Computed values

Formula	Symmetry	System	Method	Remark	Result
Cs2La2Sb2O	Imm2	-	DFT-PBE	-	computed band-gap energy 0.0 eV
CuPt-ordered InSb<sub>0.5</sub>As<sub>0.5</sub>	R3m, rhombohedral	-2.4% biaxial strain in the (0001) plane	DFT-PBEsol	doubtful	mean density of states in a window of roughly ±0.2 eV centred on E<sub>F</sub> 0.036 states/eV per atom
AlGaN2	Pmc21	-	PET-OMAD-S+D3(BJ) (machine-learned potential)	-	cell volume per atom 11 A^3/atom
tetragonal Ti<sub>4</sub>NbN<sub>5</sub>	I4/m, tetragonal	-	PET-OMat-S (machine-learned potential)	-	lowest zone-center optical phonon frequency (negative if imaginary) 133.8 1/cm